Crystal	Space group	Theory	Calculated density [g/cm³]	E_compound − E_competing phases [meV/atom]	Density of states at the Fermi level [per eV per atom]
Ti2ScN	Cmmm, orthorhombic	PBEsol	4.37	78	0.90